According to r2SCAN+rVV10 with HSE06 band edges, a titanium-for-niobium substitution (Ti_Nb) in Ag3NbS4 in P-43m (remark: further charges may be stable) has a (0/−) acceptor level above the valence band of 0.38 eV and a (0/−) acceptor level below the conduction band of 2.18 eV.